Computed values

[HSE06 hybrid DFT] BiIn₂SbTe₆, neutral missing Te atom (site 5 of 6) in a sheet, calculated in a cell of 20 atoms: calculated width of the largest electronic gap close to EF = 0.621 eV, calculated HOMO-LUMO gap = 0.621 eV
[HSE06 hybrid DFT] ScIn₂N₃ (space group P-3m1), substitutional Hf impurity at the Sc site, site fraction 1/4 (remark: doubtful: it includes the strain energy of another functional's geometry): substitution energy = 1.5 eV
[DFT-LDA] Cs2InBiI6 (space group R3) (remark: doubtful): calculated E_gap = 0.3 eV
[r2SCAN+D3(BJ)-ATM+SOC] GaAlPSb (space group Pm), substitutional Zn impurity at the Al site (site 1 of 3), site fraction 1/12 (remark: doubtful: it includes the strain energy of another functional's geometry): substitution energy = 0.6 eV
[SOGGA] MgZn2P2 (space group C2/m): volume = 17 Å3/atom
[TM] Sb₁₂P₂Se₁₄Te₇ (space group R3), well-separated dopants: calculated width of the largest electronic gap close to EF = 0.443 eV, calculated HOMO-LUMO gap = 0.443 eV
[MS-B86bl] Ti₉InAl₂ (space group P4/mmm): density of states N(E) averaged over approximately EF ± 0.4 eV = 1.167 states/eV per atom
[rVV10] TiSbSe₄ (space group C2/m), free-standing 2D crystal, thickness of 2 layers (remark: doubtful): cleavage energy = 0.4 J m⁻²
[r2SCAN meta-GGA] InGa₂N₂As (space group Imm2), (010) surface plane, 5.4 Å thin film (remark: doubtful): WF = 4.1 eV
[DFT (PBEsol)] Cs₃Rb₂CuSb₂ (space group R-3m): calculated E_gap = 1.0 eV
[DFT (PBEsol)] Ge₂PN₃ (space group P2₁): harmonic average of the effective mass of holes over crystal directions = 0.525 m_0
[r2SCAN+D3(BJ)] CdSiPAs (space group Cc), (010) surface plane, 12.2 Å thin film: EA = 4.3 eV